- tetragonal Ti$_{2}$IrPt (P4/mmm, tetragonal): DFT-r2SCAN CIELAB lightness L* 80, CIELAB a* (+ red, − green) 2, CIELAB yellow-blue coordinate b* 3, CIE 1976 a,b chroma 4
- monoclinic Ca$_{3}$Ni$_{2}$Ga$_{4}$ (C2/m, monoclinic): DFT-r2SCAN CIELAB lightness L* 79, CIELAB a* (+ red, − green) -1, CIELAB yellow-blue coordinate b* 5, CIE 1976 a,b chroma 5
- Pt4Zn3In (I4/mmm): DFT-r2SCAN CIELAB lightness L* 77, CIELAB a* (+ red, − green) 1, CIELAB yellow-blue coordinate b* 6, CIE 1976 a,b chroma 7
- orthorhombic Mn$_{5}$As (Cmmm, orthorhombic): DFT-r2SCAN CIELAB lightness L* 75, CIELAB a* (+ red, − green) 4, CIELAB yellow-blue coordinate b* 1, CIE 1976 a,b chroma 4